* BaYCuS3 in Cmcm: r2SCAN bulk modulus 58 GPa
* defect chalcopyrite CdAl2Te4: a model fitted to full electron-phonon transport (PBEsol, on bands fitted to HSE06's, with spin-orbit coupling) best power factor with holes, as a mean over directions, by a model fitted to full matrix elements 6.3 μW/(cm K²)
* Y2MoO6 in #13: r2SCAN shear modulus 72 GPa, Young's modulus 187 GPa
* PtSe in #131: r2SCAN density 10.51 g/cm³, energy above competing phases 17 meV/atom, cohesive energy 4.48 eV/atom
* CaY2BeO5 in Pna21: PBE0 volume 11.1 Å³ per atom
* LaHo3S6 in #11, (10-1) slab: r2SCAN surface energy 0.80 J/m²
* Rb2TiO3 in #64: HSE06 calculated band gap 5.54 eV
* Cd2ZnS3 in #44: r2SCAN lattice thermal conductivity along a at 300 K by the Boltzmann equation in r2SCAN 11.02 W/(m K), lattice thermal conductivity along b at 300 K by the Boltzmann equation in r2SCAN 9.36 W/(m K), lattice thermal conductivity along c at 300 K by the Boltzmann equation in r2SCAN 10.09 W/(m K), free path beyond which half of the heat is carried at 300 K by the Boltzmann equation in r2SCAN 158.2 nm, mean lattice thermal conductivity with one isotope of each element at 300 K by the Boltzmann equation in r2SCAN 10.61 W/(m K), share of the heat-carrying phonons' scattering that is by four-phonon collisions in r2SCAN at 300 K 24.1 %
* 211 MAX phase Zr2AlC, compare: mixture: BEEF-vdW against the same mixture relaxed again energy in BEEF-vdW above the mixture of its competing phases 33 meV per atom
* švenekite (CaH4As2O8): the Bethe-Salpeter equation for an X-ray absorption spectrum (on r2SCAN's bands) cross-section at the first peak of the O K edge by the Bethe-Salpeter equation 2.68 Mb
* GaTiTaO6 in #33: r2SCAN volume 10.5 Å³ per atom
* ZrSn2O6 in #162: r2SCAN+rVV10 formation energy -2.47 eV per atom
* Sc3InN2 in #194: HSE06 calculated band gap 0.00 eV
* PrNi4As2 in P42/mnm: r2SCAN (remark: 4f moments left out; the magnetic order is undecided) largest atomic moment 0.09 μB, magnetisation 0.04 T, size of the spin polarisation at Fermi level 4 %, lead of parallel spins over the best other order 0.0 meV per magnetic atom
* Be2InSbN4 in #31, (230) slab: r2SCAN surface energy 1.23 J/m²
* PbAu3O6 in #12: r2SCAN shear modulus 30 GPa, Young's modulus 81 GPa
* Sc2Cu17 in P63/mmc: r2SCAN, at 300 K with vibrations volume at 300 K with vibrations by r2SCAN 13.07 Å³ per atom
* DyNiAl in #189: r2SCAN, harmonic root-mean-square displacement of Ni along one axis at 298 K by r2SCAN 0.093 Å
* Mg5SeS4 in #139: r2SCAN+rVV10 density 3.02 g/cm³, energy above competing phases 11 meV/atom, cohesive energy 4.05 eV/atom
* Zn2GaO2N in #36: r2SCAN lattice thermal conductivity in its best direction at 300 K by the Boltzmann equation in r2SCAN 40.20 W/(m K)
* Zr2Si in #140, (101) slab: r2SCAN work function 3.26 eV
* CdIn4Sb4Se in #160, temperature: 300, mass of: Cd, mass: 300.0: Boltzmann equation in r2SCAN, with Cd's mass set to 300 mean width of the phonons, as a share of their frequency, at 300 K by the Boltzmann equation in r2SCAN, with one element's mass changed 1.28 %, share of the lattice thermal conductivity that is tunnelling between modes at 300 K by the Boltzmann equation in r2SCAN, with one element's mass changed 1.62 %, share of the heat-carrying phonons' scattering that is by four-phonon collisions at 300 K by the Boltzmann equation in r2SCAN, with one element's mass changed 21.8 %, free path beyond which half of the heat is carried at 300 K by the Boltzmann equation in r2SCAN, with one element's mass changed 66.0 nm
* CsGdBeTe3 in Cmcm, (110) surface: r2SCAN surface energy 0.28 J/m²
* BaRh2Zn3 in #191, spin-orbit: if heavy: anisotropic Eliashberg theory in r2SCAN superconducting temperature by anisotropic Eliashberg theory in r2SCAN, with any correction for spin-orbit coupling 0.0 K
* GaSiO3 in #88: r2SCAN magnetic moment 0.00 μB per atom
* B4C in #8, temperature: 300: Boltzmann equation in PET-MAD, on a structure that the potential relaxed and DFT didn't mean lattice thermal conductivity at 300 K by the Boltzmann equation in a learned potential 56.34 W/(m K), mean lattice thermal conductivity with one isotope of each element at 300 K by the Boltzmann equation in a learned potential 61.96 W/(m K), mean width of the phonons, as a share of their frequency, at 300 K by the Boltzmann equation in a learned potential 0.39 %, share of the lattice thermal conductivity that is tunnelling between modes at 300 K by the Boltzmann equation in a learned potential 0.79 %, share of the heat-carrying phonons' scattering that is by four-phonon collisions at 300 K by the Boltzmann equation in a learned potential 2.6 %, free path beyond which half of the heat is carried at 300 K by the Boltzmann equation in a learned potential 161.8 nm; vs measured: B4C (R-3m): thermal conductivity = 27 W/(m K) (ceramic, 298 K, typical recommended value)
* chalcopyrite MgSiAs2: strained cells' levels (r2SCAN, without spin-orbit coupling) electrons' deformation potential 2.6 eV
* Mg2GaPN4 in #31: r2SCAN density 3.89 g/cm³, energy above competing phases 34 meV/atom, cohesive energy 4.57 eV/atom
* ScNi5 in #191: r2SCAN density 7.50 g/cm³, energy above competing phases 14 meV/atom, cohesive energy 4.81 eV/atom, states at Fermi level 0.71 per eV per atom
* In3AlN4 in #31: r2SCAN magnetic moment 0.00 μB per atom
* V5O6(BO3) in #36: r2SCAN+U shear modulus 43 GPa, Young's modulus 118 GPa
* Mo2O3 in C2/m: HSE06 calculated band gap 0.00 eV